DFT results

| compound | symmetry | case | functional | remark | result | lab value |
|---|---|---|---|---|---|---|
| LaPtAgAl2 | P4/nmm, no. 129 | - | r2SCAN meta-GGA | - | Vzz at the Pt nucleus 3.77 ×10²¹ V/m²; Pt-site field-gradient asymmetry parameter 0.00 | - |
| Ba2CoZn4 | I4/mmm | - | r2SCAN meta-GGA | - | mean spins by Hirshfeld partitioning (Co) 1.12 μB | - |
| Ba2Pt4AuGe3 | P-4m2, no. 115 | recoil-free γ-ray resonance absorption by gold-197 | r2SCAN meta-GGA | - | Mössbauer quadrupole splitting of gold 0.85 mm/s; Vzz at the Au nucleus 8.02 ×10²¹ V/m²; Au-site field-gradient asymmetry parameter 0.00 | - |
| Ni3Sn4 | C2/m, no. 12 | - | MS2 | - | ΔHf -0.26 eV per atom | formation enthalpy = -168 kJ/mol, or -0.249 eV/atom (298 K) |
| Be(H2PO2)2 | P41212, no. 92 | conduction electrons | r2SCAN+SOC | - | highest power factor normalised by the relaxation time at 300 K 9.3 ×10¹⁰ W/(m K² s); highest power factor normalised by the relaxation time at 600 K 11 ×10¹⁰ W/(m K² s); highest power factor normalised by the relaxation time at 900 K 11 ×10¹⁰ W/(m K² s) | - |
| SrAu4Sb | F-43m, no. 216 | - | r2SCAN meta-GGA | - | Vzz at the Au nucleus -24.9 ×10²¹ V/m²; Au-site field-gradient asymmetry parameter 0.00; magnitude of e²qQ/h at the Au site 329 MHz; highest Au NQR frequency 164 MHz | - |
| C7H7NO6Sr | P-1, no. 2 | vacancy on the N sublattice (VN) | HSE06 hybrid DFT | - | ε(0/+) − Ev 0.59 eV | - |
| BaYCuTe2S | Cmcm, no. 63 | - | r2SCAN+SOC | The undoped crystal's own electrons and holes change the coefficient by 10 μV/K or more up to 10¹⁹ per cm³ at 900 K, and the second set's often at heavier doping and lower temperature too. Those values hang on the gap, and on giving electrons and holes the same relaxation time. r2SCAN usually makes a gap too narrow. HSE06 gives these bands a gap of 1.06 eV | undoped c-axis Seebeck coefficient at 300 K -386 μV K⁻¹ | - |
| WMoSeS3 | P3m1 | electrons | HSE06+SOC | - | (PF/τ)_max (300 K, abs(S) ≥ 100 μV/K) 4.4 ×10¹⁰ W/(m K² s); (PF/τ)_max (600 K, abs(S) ≥ 100 μV/K) 8.7 ×10¹⁰ W/(m K² s) | - |
| Sr4ZrN4 | P-1, no. 2 | - | r2SCAN+SOC | The undoped crystal's own electrons and holes change the coefficient by 10 μV/K or more up to 10¹⁸ per cm³ at 900 K, and the second set's often at heavier doping and lower temperature too. Those values hang on the gap, and on giving electrons and holes the same relaxation time. r2SCAN usually makes a gap too narrow. HSE06 gives these bands a gap of 1.76 eV | undoped Seebeck coefficient at 600 K -854 μV K⁻¹ | - |
| 2H-MoS2 | P63/mmc | Bi on Mo's site | r2SCAN+rVV10 with HSE06 band edges | - | ε(2-/-) − Ev 1.24 eV; Ec − ε(2-/-) 0.23 eV | - |
| KTiS2 | R3m | - | r2SCAN+SOC | - | orbital moment of Ti for c-axis magnetisation -0.014 μB; orbital magnetic moment of titanium with spins along the a axis -0.020 μB | - |